First-principles data

formula; symmetry; system; method; remark; result
conversion of adsorbed MoCl4 and adsorbed SiH3 into adsorbed MoCl3 and adsorbed SiH3Cl on Si-terminated Mo3Si(110); -; -; harmonic transition-state theory on rev-vdW-DF2; this method missed its lab check on barriers; "log10 of the forward reaction rate per site in s⁻¹ at unit coverages and 200 °C 4.7; log10 of the forward reaction rate per site in s⁻¹ at unit coverages and 300 °C 6.1; log10 of the forward reaction rate per site in s⁻¹ at unit coverages and 400 °C 7.1; log10 of the reverse rate coefficient in s⁻¹ per surface site at 300 °C, for unit coverages of the reacting species 1.2"
(100) facet of HfF4; -; reaction HfBr2* + 2 F* → Hf vacancy + HfF2Br2(g) at a top Hf atom (originally bonded to 6 F), 1.52 nm² slab cell; r2SCAN+rVV10; "not checked against measurements; a state may be metastable"; energy change on desorption of the etch product 3.37 eV
cubic diamond (carbon); -; substitutional Ca dopant, net charge -1, 1 unpaired e⁻, 1E20 defects/cc, free-carrier scattering omitted; HSE06 (partly with r2SCAN force constants) + T-matrix and Boltzmann transport; "the same calculation in r2SCAN missed its lab check on dopants that give free carriers; leaves out scattering by the defect's spin or reorientation; from a small supercell, whose images affect the defect strongly"; "lattice thermal conductivity at room temperature with defect scattering from the mass difference only 910 W/m·K; lattice thermal conductivity at room temperature with defect scattering from force-constant changes only 588 W/m·K"
amorphous gallium-zinc oxide (2:1 Ga:Zn); -; "H atom (neighbours Ga at 1.63 Å (which has 4 O), Zn at 1.66 Å (3 O); nearest O at 2.55 and 2.62 Å) at an O vacancy holding one H (charge 0; as H on metal; the missing O was bonded to 2 Ga and 1 Zn; nearest metals Zn at 1.8 Å, Ga at 1.8 Å, Ga at 2.4 Å, Ga at 3.0 Å and Ga at 3.3 Å)"; DFT (r2SCAN); "not checked against measurements; a learned potential made the glass; this form is never the stable one in HSE06"; "Fermi contact term of the ¹H hyperfine interaction 5.3 MHz; smallest-magnitude principal value of the ¹H hyperfine tensor 4.0 MHz; ¹H HFCC (intermediate-magnitude principal component) 4.6 MHz; ¹H hyperfine interaction along the principal axis of strongest coupling 7.3 MHz"
adsorbed (CH3)3CNH on Mo(110); -; -; rev-vdW-DF2; -; "shortest adsorbate-to-substrate N–Mo bond distance 2.18 Å; longest carbon-carbon bond length in the adsorbate 1.54 Å; C–N bond length in the adsorbate 1.50 Å"
Ti segregated at the fcc Ir Σ5 (310)[001] symmetric tilt GB; -; dopant on Ir site, 1.07 dopant atoms/nm²; LAK + Landauer transport; "the same calculation in r2SCAN missed its lab check on pure metals' clean boundaries; may not be converged"; "solute contribution to the specific grain boundary resistance 0.057 fΩ m²; specific resistance 0.876 fΩ m²; mean electron reflection probability 63.8 %; Landauer conductance per unit cross-sectional area 0.7282 ×10¹⁵ S/m²"
bare (10-10)-oriented GaN surface; -; ordered monolayer of the thiol C8H18S (R-SH → RS* + H*, R = octyl, H* on a surface anion); r2SCAN+rVV10 on rev-vdW-DF2 geometries; this kind of calculation missed its lab check; grafting density σ with minimum energy per molecule (σ = 2.43, 3.04 or 4.06) 3.04 molecules/nm²
diamond-cubic Ge; Fd-3m; vacancy of Ge, net spin 2 μB at charge -2 and 1 μB at charge -3; DD-r2SCAN + one-dimensional multiphonon theory with HSE06 coupling; "the spin is unsure; from an extrapolated curve; other routes probably dominate; such values missed their lab check badly, and real capture can be far faster"; direct non-radiative multiphonon capture cross-section for electrons at room temperature, defect initially in charge state -2 6.1e-17 cm²